With rev-vdW-DF2, we obtain for the band of the bend of OH bonded to Si (mixed with the rock of CH2 bonded to C and N; rock of CH3 bonded to C; the 2nd highest in wavenumber of 3 such; 2 modes per cell) at the reacting site after the step O-H* + Hf(NEtMe)4 → O-Hf(NEtMe)3* + HNEtMe on amorphous SiO₂ slab bearing 4.1 OH per square nanometer of surface (1.5 nm² cell) (remark: not checked against measurements; one small patch, and a learned potential made the glass; the product may have lower forms) an infrared intensity per cell for polarization perpendicular to the surface of 7.8 km/mol.
With r²SCAN+rVV10, we obtain for the band of the antisymmetric deformation of GeH3 bonded to Si (2 modes per cell) at the reacting site after the step GeH4(g) → GeH3* + H* (at an adatom and the nearest rest atom (bare Si and bare Si)) on clean Si(111)-2×2 with adatoms (1.5 nm² cell) (remark: not checked against measurements; this method's intensities are noisy on Si and Ge, and weak ones by twofold or more; the product may have lower forms) an infrared intensity per cell for polarization perpendicular to the surface of 0.1 km/mol.